{"formula": "gas-phase reaction Ru(C2H5)Cp(CO)2 + C6H5OH → Ru(OC6H5)Cp(CO)2 + C2H6", "case": "second reactant: a molecular model of a phenolic hydroxyl; surface modeled: an oxidised carbon mask, or a resist", "xc": "transition-state theory with Eckart tunneling on r2SCAN-D4//ωB97X-D3(BJ)", "remark": "not checked against measurements", "log₁₀[k∞(100 °C)/(cm³ molec⁻¹ s⁻¹)]": -34.0, "log₁₀[k∞(200 °C)/(cm³ molec⁻¹ s⁻¹)]": -30.3, "log₁₀[k∞(300 °C)/(cm³ molec⁻¹ s⁻¹)]": -27.8, "log₁₀[k∞(400 °C)/(cm³ molec⁻¹ s⁻¹)]": -26.0}
{"formula": "the gas-phase protolysis SiH2Cl2 + CH3SH → SiHCl2SCH3 + H2", "xc": "transition-state theory with Eckart tunneling on CCSD(T)//ωB97X-D3(BJ)", "remark": "the same calculation in ωB97M-V missed its lab check on rates", "log₁₀[k∞(100 °C)/(cm³ molec⁻¹ s⁻¹)]": -40.0, "log₁₀[k∞(200 °C)/(cm³ molec⁻¹ s⁻¹)]": -34.7, "log₁₀[k∞(300 °C)/(cm³ molec⁻¹ s⁻¹)]": -31.1, "log₁₀[k∞(400 °C)/(cm³ molec⁻¹ s⁻¹)]": -28.6}
{"formula": "gas-phase proton-transfer reaction SiBr₄ + (CH₃)₂NNH₂ → SiBr₃NHN(CH₃)₂ + HBr", "xc": "transition-state theory with Eckart tunneling on PW6B95-D3(BJ)//ωB97X-D3(BJ)", "remark": "the same calculation in ωB97M-V missed its lab check on rates; part of the path wasn't followed, so the barrier may be higher", "log₁₀[k∞(100 °C)/(cm³ molec⁻¹ s⁻¹)]": -22.8, "log₁₀[k∞(200 °C)/(cm³ molec⁻¹ s⁻¹)]": -21.3, "log₁₀[k∞(300 °C)/(cm³ molec⁻¹ s⁻¹)]": -20.2, "log₁₀[k∞(400 °C)/(cm³ molec⁻¹ s⁻¹)]": -19.5}
{"formula": "the gas-phase protolysis GeCl3F + HF → GeCl2F2 + HCl", "xc": "transition-state theory with Eckart tunneling on PW6B95-D3(BJ)//ωB97X-D3(BJ)", "remark": "the same calculation in ωB97M-V missed its lab check on rates", "log₁₀[k∞(100 °C)/(cm³ molec⁻¹ s⁻¹)]": -27.4, "log₁₀[k∞(200 °C)/(cm³ molec⁻¹ s⁻¹)]": -24.4, "log₁₀[k∞(300 °C)/(cm³ molec⁻¹ s⁻¹)]": -22.5, "log₁₀[k∞(400 °C)/(cm³ molec⁻¹ s⁻¹)]": -21.1}
{"formula": "gas-phase protolysis Sc(Me-amd)3 + H2O2 → Sc(Me-amd)2(OOH) + HMe-amd", "case": "HMe-amd: N,N'-dimethylacetamidine, Me-amd: N,N'-dimethylacetamidinate", "xc": "transition-state theory with Eckart tunneling on r2SCAN-D4//ωB97X-D3(BJ)", "remark": "the same calculation in ωB97M-V missed its lab check on rates; overstated, as the saddle lies below the reactants", "log₁₀[k∞(100 °C)/(cm³ molec⁻¹ s⁻¹)]": -9.4, "log₁₀[k∞(200 °C)/(cm³ molec⁻¹ s⁻¹)]": -9.4, "log₁₀[k∞(300 °C)/(cm³ molec⁻¹ s⁻¹)]": -9.7, "log₁₀[k∞(400 °C)/(cm³ molec⁻¹ s⁻¹)]": -10.4}
{"formula": "gas-phase reaction HfCpCl3 + cyclo[OSiH2OSiH2OSiH2OSiH2] → Hf(OSiH2OSiH2OSiH2OSiH2(cyclo[CHCHCHCHCH]))Cl3", "case": "second reactant: a molecular model of a siloxane ring of four Si; surface modeled: silica", "xc": "transition-state theory with Eckart tunneling on PW6B95-D3(BJ)//ωB97X-D3(BJ)", "remark": "not checked against measurements; another of the model's groups binds in the highest saddle, which may lie too low", "log₁₀[k∞(100 °C)/(cm³ molec⁻¹ s⁻¹)]": -37.5, "log₁₀[k∞(200 °C)/(cm³ molec⁻¹ s⁻¹)]": -33.2, "log₁₀[k∞(300 °C)/(cm³ molec⁻¹ s⁻¹)]": -30.3, "log₁₀[k∞(400 °C)/(cm³ molec⁻¹ s⁻¹)]": -28.2}
{"formula": "gas-phase abstraction Cu(hfac)(cod) + H → Cu(cyclo[CH2CH2CHCHCH2CHCHCH])(hfac) + H2", "case": "cod: 1,5-cyclooctadiene, hfac: hexafluoroacetylacetonate", "xc": "transition-state theory with Eckart tunneling on r2SCAN-D4//ωB97X-D3(BJ)", "remark": "not checked against measurements", "log₁₀[k∞(100 °C)/(cm³ molec⁻¹ s⁻¹)]": -9.2, "log₁₀[k∞(200 °C)/(cm³ molec⁻¹ s⁻¹)]": -9.4, "log₁₀[k∞(300 °C)/(cm³ molec⁻¹ s⁻¹)]": -9.6, "log₁₀[k∞(400 °C)/(cm³ molec⁻¹ s⁻¹)]": -9.7}
{"formula": "gas-phase proton-transfer reaction SiH(CH₃)₃ + CH₃SH → SiH(CH₃)₂(SCH₃) + CH₄", "xc": "transition-state theory with Eckart tunneling on r2SCAN-D4//ωB97X-D3(BJ)", "remark": "the same calculation in ωB97M-V missed its lab check on rates", "log₁₀[k∞(100 °C)/(cm³ molec⁻¹ s⁻¹)]": -41.6, "log₁₀[k∞(200 °C)/(cm³ molec⁻¹ s⁻¹)]": -35.9, "log₁₀[k∞(300 °C)/(cm³ molec⁻¹ s⁻¹)]": -32.1, "log₁₀[k∞(400 °C)/(cm³ molec⁻¹ s⁻¹)]": -29.4}
{"formula": "gas-phase reaction Hf(MeCp)2(CH3)2 + Si(NH2)4 → Hf(MeCp)(CH3)2(NH2) + Si(NH2)3(cyclo[C(CH3)CHCHCHCH])", "case": "second reactant: a molecular model of an amino group; surface modeled: silicon nitride", "xc": "transition-state theory with Eckart tunneling on ωB97M-V//ωB97X-D3(BJ)", "remark": "not checked against measurements; another of the model's groups binds in the highest saddle, which may lie too low", "log₁₀[k∞(100 °C)/(cm³ molec⁻¹ s⁻¹)]": -41.1, "log₁₀[k∞(200 °C)/(cm³ molec⁻¹ s⁻¹)]": -35.9, "log₁₀[k∞(300 °C)/(cm³ molec⁻¹ s⁻¹)]": -32.5, "log₁₀[k∞(400 °C)/(cm³ molec⁻¹ s⁻¹)]": -30.1}
{"formula": "the gas-phase protolysis ZrCl4 + CH3CH2OH → Zr(CH3CH2O)Cl3 + HCl", "xc": "transition-state theory with Eckart tunneling on PBE0-D3(BJ)//ωB97X-D3(BJ)", "remark": "the same calculation in ωB97M-V missed its lab check on rates", "log₁₀[k∞(100 °C)/(cm³ molec⁻¹ s⁻¹)]": -13.6, "log₁₀[k∞(200 °C)/(cm³ molec⁻¹ s⁻¹)]": -13.7, "log₁₀[k∞(300 °C)/(cm³ molec⁻¹ s⁻¹)]": -13.8, "log₁₀[k∞(400 °C)/(cm³ molec⁻¹ s⁻¹)]": -13.8}
{"formula": "gas-phase ligand exchange Ti(CH3)2Cp2 + Zn(C2H5)2 → Ti(C2H5)(CH3)Cp2 + Zn(C2H5)(CH3)", "xc": "transition-state theory with Eckart tunneling on PBE0-D3(BJ)//ωB97X-D3(BJ)", "remark": "not checked against measurements", "log₁₀[k∞(100 °C)/(cm³ molec⁻¹ s⁻¹)]": -30.2, "log₁₀[k∞(200 °C)/(cm³ molec⁻¹ s⁻¹)]": -27.5, "log₁₀[k∞(300 °C)/(cm³ molec⁻¹ s⁻¹)]": -25.7, "log₁₀[k∞(400 °C)/(cm³ molec⁻¹ s⁻¹)]": -24.4}
{"formula": "gas-phase proton-transfer reaction GeH₃F + HF → GeH₂F₂ + H₂", "xc": "transition-state theory with Eckart tunneling on PW6B95-D3(BJ)//ωB97X-D3(BJ)", "remark": "the same calculation in ωB97M-V missed its lab check on rates", "log₁₀[k∞(100 °C)/(cm³ molec⁻¹ s⁻¹)]": -29.9, "log₁₀[k∞(200 °C)/(cm³ molec⁻¹ s⁻¹)]": -26.3, "log₁₀[k∞(300 °C)/(cm³ molec⁻¹ s⁻¹)]": -23.8, "log₁₀[k∞(400 °C)/(cm³ molec⁻¹ s⁻¹)]": -22.1}
{"formula": "gas-phase abstraction by NH₂ from the copper amidinate Cu(iPr-amd), yielding Cu(CH₃CH(CH₃)NC(CH₂)NCH(CH₃)CH₃) and NH₃", "case": "iPr-amd: N,N'-diisopropylacetamidinate", "xc": "transition-state theory with Eckart tunneling on r2SCAN-D4//ωB97X-D3(BJ)", "remark": "not checked against measurements; overstated, as the saddle lies below the reactants; the pair may be trapped as a complex", "log₁₀[k∞(100 °C)/(cm³ molec⁻¹ s⁻¹)]": -9.3, "log₁₀[k∞(200 °C)/(cm³ molec⁻¹ s⁻¹)]": -9.6, "log₁₀[k∞(300 °C)/(cm³ molec⁻¹ s⁻¹)]": -10.3, "log₁₀[k∞(400 °C)/(cm³ molec⁻¹ s⁻¹)]": -10.9}
{"formula": "gas-phase proton-transfer reaction AlCl₃ + PH₃ → Al(PH₂)Cl₂ + HCl", "xc": "transition-state theory with Eckart tunneling on PW6B95-D3(BJ)//ωB97X-D3(BJ)", "remark": "the same calculation in ωB97M-V missed its lab check on rates", "log₁₀[k∞(100 °C)/(cm³ molec⁻¹ s⁻¹)]": -25.3, "log₁₀[k∞(200 °C)/(cm³ molec⁻¹ s⁻¹)]": -22.7, "log₁₀[k∞(300 °C)/(cm³ molec⁻¹ s⁻¹)]": -20.9, "log₁₀[k∞(400 °C)/(cm³ molec⁻¹ s⁻¹)]": -19.7}
{"formula": "gas-phase proton-transfer reaction Hf(CH₃O)(OH)₃ + H₂O → Hf(OH)₄ + CH₃OH", "xc": "transition-state theory with Eckart tunneling on PW6B95-D3(BJ)//ωB97X-D3(BJ)", "remark": "the same calculation in ωB97M-V missed its lab check on rates; overstated, as the saddle lies below the reactants", "log₁₀[k∞(100 °C)/(cm³ molec⁻¹ s⁻¹)]": -14.7, "log₁₀[k∞(200 °C)/(cm³ molec⁻¹ s⁻¹)]": -14.6, "log₁₀[k∞(300 °C)/(cm³ molec⁻¹ s⁻¹)]": -14.5, "log₁₀[k∞(400 °C)/(cm³ molec⁻¹ s⁻¹)]": -14.4}
{"formula": "ligand redistribution SiH₂ClCH₃(g) + SiH₄(g) → SiH₃Cl(g) + SiH₃CH₃(g)", "xc": "transition-state theory with Eckart tunneling on CCSD(T)//ωB97X-D3(BJ)", "remark": "not checked against measurements", "log₁₀[k∞(100 °C)/(cm³ molec⁻¹ s⁻¹)]": -53.5, "log₁₀[k∞(200 °C)/(cm³ molec⁻¹ s⁻¹)]": -45.1, "log₁₀[k∞(300 °C)/(cm³ molec⁻¹ s⁻¹)]": -39.6, "log₁₀[k∞(400 °C)/(cm³ molec⁻¹ s⁻¹)]": -35.7}